Computed values

Calculations on tetragonal Yb$_2$NbAsO$_8$ [I$\bar{4}$m2, #119] with DFT-r2SCAN yield a bulk modulus B of 153 GPa.